amorphous Al<sub>2</sub>O<sub>3</sub> film surface with an areal OH density of 7.2/nm², reaction HCOOH → CHO2* + H*, in-plane cell area 1.11 nm², pressure of the gas 10 Pa
functional: transition-state theory on r2SCAN+rVV10
remark: this method missed its lab check on sticking probabilities; includes a surface proton's move; no saddle was found; one patch of a glass that a learned potential made; the product can fall back, so it assumes a further step that takes 1 s; the slab has a lower form
log10 of the net turnover frequency in s⁻¹ at 150 °C, neglecting competing reactions: 2.9
log10 of the net turnover frequency in s⁻¹ at 250 °C, neglecting competing reactions: -0.3
log10 of the net turnover frequency in s⁻¹ at 350 °C, neglecting competing reactions: -2.4
log10 of the net turnover frequency in s⁻¹ at 450 °C, neglecting competing reactions: -4.0

methyl-functionalized amorphous SiO<sub>2</sub> (model of SiOCH) with 2.8 Si-CH<sub>3</sub>/nm² and 1.4 OH/nm², reaction O-H* + Ta(NtBu)(NMe2)3 → O-Ta(NHtBu)(NMe2)3* (Ta(NtBu)(NMe2)3 = (tert-butylimido)tris(dimethylamido)tantalum), in-plane cell area 1.45 nm², pressure of the gas 10 Pa
functional: transition-state theory on rev-vdW-DF2//r2SCAN+rVV10
remark: this method missed its lab check on sticking probabilities; one patch of a glass that a learned potential made; the product can fall back, so it assumes a further step that takes 1 s; the slab may have a lower form; with estimated vibrations
log10 of the net turnover frequency in s⁻¹ at 150 °C, neglecting competing reactions: 1.9
log10 of the net turnover frequency in s⁻¹ at 250 °C, neglecting competing reactions: -1.7
log10 of the net turnover frequency in s⁻¹ at 350 °C, neglecting competing reactions: -4.4
log10 of the net turnover frequency in s⁻¹ at 450 °C, neglecting competing reactions: -6.2

amorphous Si3N4 with 4.3 NH2 and 4.3 NH per nm², reaction [C2F3O2]* + MoCl5 → Cl* + [C2F3O2]MoCl4 at a full inhibitor layer of CF3COOH (bound by CF3COOH + NH2* → C2O2F3* + NH3; 3.4 per nm²), less one molecule per cell,, 1.16 nm² cell, gas at 10 Pa
functional: transition-state theory on r2SCAN+rVV10
remark: not checked against measurements; its edge-sharing tetrahedra may be unusually reactive; one patch of a glass that a learned potential made; the slab has a lower form; with estimated vibrations
log10 of the net turnover frequency in s⁻¹ at 250 °C, neglecting competing reactions: -15.0
log10 of the net turnover frequency in s⁻¹ at 400 °C, neglecting competing reactions: -11.9
log10 of the net turnover frequency in s⁻¹ at 550 °C, neglecting competing reactions: -9.9

clean Ru(0001) surface, reaction Ru(tmm)(CO)3 → C7H5O3Ru* + H* (by C-H scission; Ru(tmm)(CO)3 = tricarbonyl(trimethylenemethane)ruthenium) at a full inhibitor layer of pivalic acid (bound by tBuCOOH → C5H9O2* + ½ H2; 3.8 per nm²), less one molecule per cell,, in-plane cell area 1.57 nm², pressure of the gas 10 Pa
functional: transition-state theory on rev-vdW-DF2//r2SCAN+rVV10
remark: not checked against measurements; assumes that the H is carried off; from a constrained structure, not a true saddle; the inhibitors move aside, over an unknown barrier; the top may be a constrained point on the way into the layer; with estimated vibrations
log10 of the net turnover frequency in s⁻¹ at 150 °C, neglecting competing reactions: -5.1
log10 of the net turnover frequency in s⁻¹ at 250 °C, neglecting competing reactions: -4.4
log10 of the net turnover frequency in s⁻¹ at 350 °C, neglecting competing reactions: -3.9

bare W(110), reaction [S]* + Hf(NMe2)4 → NMe2* + [S]Hf(NMe2)3 (Hf(NMe2)4 = tetrakis(dimethylamido)hafnium) at a full inhibitor layer of butanethiol (bound by BuSH → C4H9* + S* + ½ H2; 2.7 per nm²), less one molecule per cell,, 1.48 nm² cell, gas at 10 Pa
functional: transition-state theory on rev-vdW-DF2//r2SCAN+rVV10
remark: not checked against measurements; no saddle was found; the products lie above the transition state; with estimated vibrations
log10 of the net turnover frequency in s⁻¹ at 150 °C, neglecting competing reactions: -34.5
log10 of the net turnover frequency in s⁻¹ at 250 °C, neglecting competing reactions: -27.4
log10 of the net turnover frequency in s⁻¹ at 350 °C, neglecting competing reactions: -22.6